Computed values

* Na3HF2 [C2/m], (001) surface, 19.0 Å film: PBEsol E_vac − E_CBM 0.71 eV
* GeS2, neutral point defect V(Ge) in a sheet, simulation box of 36 atoms: PBE+D3(BJ) E_vac − E_CBM 5.35 eV